Relaxed structures from a DFT study of these cases:
- the reaction NiBr* + F* + HBr(g) → NiBr2* + HF(g) at a top Ni atom (originally bonded to 5 F) on NiF2(110)
- the reaction NiBr2* → Ni vacancy + NiBr2(g) at a top Ni atom (originally bonded to 5 F) on NiF2(110)
- the reaction Ni* + 2 F* → Ni vacancy + NiF2(g) at a top Ni atom (originally bonded to 5 F) on NiF2(110)
- the reaction Ni* + 2 F* + 2 HBr(g) → Ni vacancy + NiBr2(g) + 2 HF(g) at a top Ni atom (originally bonded to 5 F) on NiF2(110)
- the vacancy left by removing a top Ni atom (originally bonded to 5 F) and 2 F on NiF2(110)
- the etch reaction NiF2(s) + 2 HBr(g) → NiBr2(g) + 2 HF(g) of bulk NiF2 (P42/mnm)
- a top Ni atom (originally bonded to 5 F) carrying 1 Br (the surface has 1 F fewer) on NiF2(110)
- a top Ni atom (originally bonded to 5 F) carrying 2 Br (the surface has 2 F fewer) on NiF2(110)

They can include metastable forms and reference structures, such as a clean host or a free molecule. Learned potentials proposed many of the starting structures, and made any amorphous part.

A slab (Br2F70Ni36), relaxed in r2SCAN+rVV10 with the first 30 atoms held:
108
Lattice="11.2599 0 0 -3.6543 10.6504 0 0 0 30" pbc="T T F"
F 0.008 0.012 6.001
F 8.783 1.787 6
F 6.296 3.562 6.001
F 3.811 5.337 6.001
F 1.325 7.111 6
F -1.161 8.887 6.001
F 2.423 0.765 7.205
Ni 10.013 0.883 7.187
F 6.344 1 7.158
F -0.063 2.54 7.206
Ni 7.528 2.658 7.186
F 3.859 2.776 7.16
F 8.711 4.315 7.204
Ni 5.042 4.434 7.188
F 1.372 4.551 7.16
F 6.225 6.09 7.204
Ni 2.556 6.208 7.188
F -1.113 6.326 7.159
F 3.739 7.865 7.205
Ni 0.071 7.983 7.187
F 7.661 8.101 7.16
F 1.253 9.64 7.204
Ni -2.415 9.759 7.188
F 5.175 9.876 7.16
Ni 4.384 0.884 7.308
Ni 1.899 2.659 7.31
Ni -0.588 4.435 7.309
Ni 8.187 6.209 7.308
Ni 5.702 7.985 7.309
Ni 3.214 9.76 7.309
F 6.255 3.499 8.55
F 3.767 5.278 8.546
F -1.203 8.829 8.548
F 8.744 1.731 8.56
F 1.289 7.063 8.559
F 7.572 10.606 8.558
F 4.454 0.986 9.239
F 8.275 6.298 9.243
F 5.766 8.093 9.24
F 3.287 9.858 9.243
F 1.955 2.767 9.253
F -0.51 4.526 9.261
F 2.024 0.225 10.386
F -0.454 1.999 10.42
F 8.334 3.761 10.404
F 5.838 5.543 10.363
F 3.344 7.325 10.408
F 0.866 9.094 10.404
Ni 5.662 0.045 10.52
Ni 0.032 0.06 10.531
Ni 3.172 1.82 10.522
Ni 8.816 1.827 10.54
Ni 6.337 3.605 10.517
Ni 3.846 5.381 10.509
Ni 6.975 7.143 10.504
Ni 1.352 7.156 10.539
Ni -1.133 8.937 10.511
Ni 4.487 8.92 10.529
F 6.812 1.649 10.647
F 4.327 3.426 10.642
Ni 0.683 3.599 10.576
F 1.84 5.207 10.628
Ni -1.783 5.355 10.559
F -0.649 6.98 10.631
F 8.121 8.754 10.644
F 5.635 10.523 10.647
F 4.356 0.83 11.794
F 1.865 2.563 11.823
F 8.098 6.133 11.776
F 5.66 7.926 11.797
F 3.167 9.704 11.811
F -0.629 4.372 11.886
F 0.121 0.261 12.515
F 8.95 1.986 12.531
F 6.513 3.795 12.484
F 4.039 5.601 12.468
F -0.992 9.201 12.469
F 1.478 7.35 12.552
F 1.603 4.693 13.329
F -1.111 6.616 13.342
F 6.428 1.122 13.637
F 4.045 2.889 13.565
F 7.726 8.234 13.58
F 5.229 9.969 13.581
Ni 4.481 0.979 13.72
Ni 2.096 2.821 13.74
Ni 8.245 6.345 13.692
Ni 5.768 8.092 13.726
Ni 3.282 9.874 13.737
Ni 5.183 4.551 13.816
Ni -0.364 4.846 13.835
Ni 2.684 6.281 13.826
Ni 0.083 8.146 13.828
Ni -2.371 9.9 13.823
Ni 10.032 0.938 13.913
Ni 7.649 2.797 13.862
F 2.548 0.895 14.045
F 8.863 4.537 14.083
F 6.311 6.235 14.078
F 3.807 7.984 14.094
F 1.342 9.744 14.097
Br 0.089 2.782 15.011
F 6.319 3.56 15.025
F 3.812 5.235 14.989
F -1.242 8.893 15.006
F 7.467 10.435 15.032
F 8.604 1.598 15.052
Br 0.912 6.583 15.562

A slab (Br2F70Ni36), relaxed in r2SCAN+rVV10 with the first 30 atoms held:
108
Lattice="11.2599 0 0 -3.6543 10.6504 0 0 0 30" pbc="T T F"
F 0.008 0.012 6.001
F 8.783 1.787 6
F 6.296 3.562 6.001
F 3.811 5.337 6.001
F 1.325 7.111 6
F -1.161 8.887 6.001
F 2.423 0.765 7.205
Ni 10.013 0.883 7.187
F 6.344 1 7.158
F -0.063 2.54 7.206
Ni 7.528 2.658 7.186
F 3.859 2.776 7.16
F 8.711 4.315 7.204
Ni 5.042 4.434 7.188
F 1.372 4.551 7.16
F 6.225 6.09 7.204
Ni 2.556 6.208 7.188
F -1.113 6.326 7.159
F 3.739 7.865 7.205
Ni 0.071 7.983 7.187
F 7.661 8.101 7.16
F 1.253 9.64 7.204
Ni -2.415 9.759 7.188
F 5.175 9.876 7.16
Ni 4.384 0.884 7.308
Ni 1.899 2.659 7.31
Ni -0.588 4.435 7.309
Ni 8.187 6.209 7.308
Ni 5.702 7.985 7.309
Ni 3.214 9.76 7.309
F 3.767 5.271 8.542
F 1.283 7.052 8.538
F -1.209 8.825 8.541
F 8.745 1.735 8.572
F 6.26 3.501 8.56
F 7.568 10.608 8.56
F 4.464 0.999 9.234
F 5.785 8.098 9.235
F 3.299 9.875 9.236
F 1.944 2.776 9.253
F -0.52 4.529 9.273
F 8.282 6.29 9.252
F 2.024 0.226 10.365
F -0.462 2.005 10.435
F 8.335 3.765 10.435
F 5.845 5.539 10.365
F 3.355 7.323 10.356
F 0.866 9.1 10.356
Ni 5.664 0.044 10.509
Ni 0.034 0.068 10.537
Ni 3.17 1.822 10.506
Ni 6.341 3.605 10.537
Ni 3.852 5.383 10.501
Ni 6.983 7.14 10.506
Ni 1.36 7.161 10.497
Ni -1.13 8.941 10.501
Ni 4.491 8.922 10.509
Ni 8.815 1.832 10.565
F 4.33 3.428 10.641
Ni 0.672 3.608 10.592
F 1.844 5.21 10.616
Ni -1.778 5.357 10.592
F -0.643 6.985 10.616
F 8.125 8.759 10.642
F 6.812 1.649 10.665
F 5.637 10.529 10.665
F 4.339 0.802 11.774
F 1.858 2.54 11.805
F 8.087 6.133 11.805
F 5.639 7.915 11.774
F 3.159 9.678 11.79
F -0.634 4.369 11.942
F 0.149 0.3 12.525
F 6.523 3.789 12.525
F 4.065 5.626 12.459
F 1.527 7.394 12.471
F -0.971 9.222 12.459
F 8.941 2.009 12.577
F 1.644 4.678 13.27
F -1.08 6.624 13.27
F 6.424 1.08 13.539
F 4.056 2.873 13.457
F 7.69 8.319 13.457
F 5.224 9.977 13.539
Ni 4.49 0.961 13.696
Ni 2.137 2.803 13.705
Ni 8.247 6.481 13.706
Ni 5.74 8.109 13.696
Ni 3.28 9.85 13.716
Ni 5.151 4.546 13.817
Ni 2.656 6.296 13.761
Ni 0.121 8.107 13.761
Ni -2.344 9.898 13.817
Ni 10.043 0.934 13.923
Ni 7.566 2.703 13.924
Ni -0.239 4.922 13.9
F 2.582 0.87 14.062
F 6.273 6.275 14.062
F 3.785 7.979 14.11
F 1.348 9.72 14.11
F 0.967 6.61 14.831
Br 0.216 2.75 15.038
F 6.107 3.359 15.026
Br 8.819 4.647 15.038
F 3.731 5.223 14.956
F -1.243 8.775 14.957
F 7.483 10.417 15.026
F 8.566 1.483 15.07
